First-principles data

compound & space group & system & method & remark & computed energy gap [eV] \\
\hline
TiO(OH)2 & P21/c & - & HSE06 & - & 4.93 \\
Pd30Zn4As & Amm2 & - & r2SCAN & - & 0.00 \\
Th2Pa2O9 & P-3m1 & - & DD-r2SCANH with spin-orbit coupling & - & 4.99 \\
TbCoP & P6_3/mmc & spin-restricted & r2SCAN & 4f levels left out & 0.00 \\
beta-thorium silicate & - & - & HSE06 & - & 6.92 \\
LiAc2TaO6 & R-3 & - & PBE0 & - & 6.66 \\
CsAgTe & R-3 & - & HSE06 & - & 1.99 \\
ZnHf3V8O24 & P-1 & - & HSE06 & - & 2.46 \\